{"compound": "LaScGa2", "space_group": "P4/mmm", "system": "Hf substituting for La, 1 in 8", "method": "DFT (PBEsol)", "density of electronic states g(E) within roughly 0.4 eV on either side of the Fermi level [states/eV per atom]": 0.621}
{"compound": "Ta3InB2", "space_group": "P63/mmc", "system": "neutral Ta vacancy (6-fold site), 36-atom cell", "method": "DFT (r2SCAN)", "density of electronic states g(E) within roughly 0.4 eV on either side of the Fermi level [states/eV per atom]": 0.352}
{"compound": "Ti2WAl", "space_group": "No. 123", "system": "neutral Al-on-W antisite (Al_W), 32-atom simulation cell", "method": "HISS", "density of electronic states g(E) within roughly 0.4 eV on either side of the Fermi level [states/eV per atom]": 0.386}
{"compound": "Y3PtAu2In3", "space_group": "No. 157", "system": "neutral H interstitial (H_i), 27-atom simulation cell", "method": "DFT (PBEsol)", "density of electronic states g(E) within roughly 0.4 eV on either side of the Fermi level [states/eV per atom]": 0.457}
{"compound": "Zr2PdAl", "space_group": "No. 123", "system": "Ta-on-Zr substitution (Ta_Zr), 1-in-16 replacement", "method": "r²SCAN+rVV10", "density of electronic states g(E) within roughly 0.4 eV on either side of the Fermi level [states/eV per atom]": 0.685}
{"compound": "MoSiC2", "space_group": "No. 160", "method": "DFT (r2SCAN)", "remark": "doubtful: the average over energy may be far from the value at the Fermi level itself, and can even change the other way", "density of electronic states g(E) within roughly 0.4 eV on either side of the Fermi level [states/eV per atom]": 0.451}
{"compound": "Ca2AgZn4Ge3", "space_group": "P-4m2", "system": "neutral Ca vacancy, 30-atom cell", "method": "HSEsol", "density of electronic states g(E) within roughly 0.4 eV on either side of the Fermi level [states/eV per atom]": 0.248}
{"compound": "SrBiAs", "space_group": "No. 63", "method": "hybrid DFT (HSE06)", "remark": "doubtful", "density of electronic states g(E) within roughly 0.4 eV on either side of the Fermi level [states/eV per atom]": 0.294}
{"compound": "ScZrNi4Al2", "space_group": "No. 187", "system": "Ga-on-Al substitution (Ga_Al), 25% Ga-doped", "method": "LDA (VWN)", "density of electronic states g(E) within roughly 0.4 eV on either side of the Fermi level [states/eV per atom]": 0.647}
{"compound": "La2RhPdGe4", "space_group": "No. 6", "method": "hybrid DFT (HSE06)", "density of electronic states g(E) within roughly 0.4 eV on either side of the Fermi level [states/eV per atom]": 0.371}
{"compound": "La6AgGa", "space_group": "C2/m", "method": "OFR2", "density of electronic states g(E) within roughly 0.4 eV on either side of the Fermi level [states/eV per atom]": 1.203}
{"compound": "Ni8Ge3Si", "space_group": "Imm2", "system": "neutral Ni vacancy (site 2 of 5), 36-atom cell", "method": "r²SCAN+rVV10", "density of electronic states g(E) within roughly 0.4 eV on either side of the Fermi level [states/eV per atom]": 0.526}
{"compound": "Pd3PtZn2", "space_group": "No. 123", "method": "DFT (LDA)", "density of electronic states g(E) within roughly 0.4 eV on either side of the Fermi level [states/eV per atom]": 0.665}
{"compound": "ScZn2", "space_group": "P6/mmm", "system": "neutral Zn-on-Sc antisite, 36-atom cell", "method": "DFT (r2SCAN)", "density of electronic states g(E) within roughly 0.4 eV on either side of the Fermi level [states/eV per atom]": 0.561}
{"compound": "Ca2RhZn3", "space_group": "No. 166", "method": "hybrid DFT (HSE06)", "density of electronic states g(E) within roughly 0.4 eV on either side of the Fermi level [states/eV per atom]": 0.454}
{"compound": "Ba2IrGaN", "space_group": "No. 123", "system": "O-on-N substitution (O_N), 25% O-doped", "method": "DFT (PBEsol)", "density of electronic states g(E) within roughly 0.4 eV on either side of the Fermi level [states/eV per atom]": 0.585}